Simulation summary

[r2SCAN+rVV10] TiAl3(101) on Cu2CdSiS4(010): shortest nearest-neighbour distance across the interface = 2.34 Å, interfacial dipole energy = -0.269 eV
[r2SCAN+rVV10] P42/nmc Nb4O5(100) on F-43m BeTe(110): shortest nearest-neighbour distance across the interface = 1.50 Å, interfacial dipole energy = -0.770 eV
[r2SCAN+rVV10] Au(110) on SrHfO3(001), coincidence cell 2: shortest nearest-neighbour distance across the interface = 2.14 Å, interfacial dipole energy = 0.727 eV
[r2SCAN+rVV10] Au(100) on Ge(100): shortest nearest-neighbour distance across the interface = 2.52 Å, interfacial dipole energy = 0.531 eV
[r2SCAN+rVV10] PdCoO2(0001) on In2O3(100), coincidence cell 2: shortest nearest-neighbour distance across the interface = 2.00 Å
[r2SCAN+rVV10] MnIr(112) on MgSe2(110): shortest nearest-neighbour distance across the interface = 2.47 Å, interfacial dipole energy = -0.688 eV
[r2SCAN+rVV10] PrOI(001) on Si(100), coincidence cell 2: shortest nearest-neighbour distance across the interface = 3.29 Å, interfacial dipole energy = -0.483 eV
[r2SCAN+rVV10] LaGa2(0001) on CaP(10-10): shortest nearest-neighbour distance across the interface = 2.44 Å, interfacial dipole energy = 1.56 eV
[r2SCAN+rVV10] SrO(100) on SiO2(100) [P41212], coincidence cell 2: shortest nearest-neighbour distance across the interface = 1.61 Å
[r2SCAN+rVV10] TaSi2(0001) on LaCuOS(102), coincidence cell 3: shortest nearest-neighbour distance across the interface = 1.97 Å, interfacial dipole energy = 0.928 eV
[r2SCAN+rVV10] P63/mmc Mg(0001) on P63/mmc MnTe(0001): shortest nearest-neighbour distance across the interface = 2.79 Å, interfacial dipole energy = -1.06 eV
[r2SCAN+rVV10] Zr3Al3C5(0001) on K2HgO2(101): shortest nearest-neighbour distance across the interface = 1.69 Å, interfacial dipole energy = 1.83 eV
[r2SCAN+rVV10] Ni(111) on RbNdO2(0001): shortest nearest-neighbour distance across the interface = 3.31 Å, interfacial dipole energy = 3.27 eV
[r2SCAN+rVV10] P63/mmc TaS2(0001) on P63/mmc MoTe2(0001): shortest nearest-neighbour distance across the interface = 3.52 Å, interfacial dipole energy = 1.31 eV
[r2SCAN+rVV10] NbAu2(11-20) on FeP2(101): shortest nearest-neighbour distance across the interface = 2.39 Å, interfacial dipole energy = 0.223 eV
[r2SCAN+rVV10] F-43m GaP(110) on Cmc21 Bi2SiO5(100), fit 4: shortest nearest-neighbour distance across the interface = 1.89 Å, interfacial dipole energy = 0.407 eV
[r2SCAN+rVV10] Ti2AlN(10-10) on cubic CdSe(110): shortest nearest-neighbour distance across the interface = 2.43 Å, interfacial dipole energy = -0.341 eV
[r2SCAN+rVV10] Pt3Si(110) on ZnSiO3(110): shortest nearest-neighbour distance across the interface = 1.66 Å, interfacial dipole energy = -0.673 eV
[r2SCAN+rVV10] HfTe3(001) on Ba2SnO4(001): shortest nearest-neighbour distance across the interface = 3.65 Å, interfacial dipole energy = 1.01 eV
[r2SCAN+rVV10] cubic C(110) on MgO(100), coincidence cell 2: shortest nearest-neighbour distance across the interface = 3.03 Å
[r2SCAN+rVV10] I-4 ZnGa2Se4(001) on Fd-3m C(100), fit 2: shortest nearest-neighbour distance across the interface = 1.95 Å
[r2SCAN+rVV10] CrB(010) on MoSe2(0001): shortest nearest-neighbour distance across the interface = 2.37 Å, interfacial dipole energy = -0.147 eV
[r2SCAN+rVV10] Ag(111) on Ca2Si(100): shortest nearest-neighbour distance across the interface = 2.67 Å, interfacial dipole energy = 2.64 eV
[r2SCAN+rVV10] TiC(100) on LaP(100), coincidence cell 2: shortest nearest-neighbour distance across the interface = 2.68 Å, interfacial dipole energy = 0.815 eV